Computed values

[transition-state theory on rev-vdW-DF2//r²SCAN+rVV10] a-SiO2 with a surface OH coverage of 4.1 per nm², H2 adsorbed on a full inhibitor layer of pivalic acid (bound by tBuCOOH + OH* → C5H9O2* + H2O; 2.8 per nm²), surface cell area 1.45 nm², p = 10 Pa (remark: r2SCAN+rVV10 missed its lab check on layers' densities and losses; one patch of a glass that a learned potential made; the slab has a lower form): log10 of the equilibrium fractional coverage of the molecular (non-dissociated) precursor state at 250 °C, ignoring its reactions = -7.1